Simulation summary

A15 trivanadium silicide, -3% uniaxial strain along [110] / MS-PBEl / density of states within about 0.2 eV of the Fermi level 1.325 states/eV per atom / energy relative to the unstrained cell 3.738 meV/atom / uniaxial stress, positive in tension -4.703 GPa
Pd2In3 [P-3m1, no. 164], -2.4% biaxial strain in the (0001) plane / SCAN (remark: doubtful: the k-mesh, or the interpolation on it, may be too coarse) / energy relative to the unstrained cell 17.23 meV/atom / mean in-plane stress, positive in tension -5.675 GPa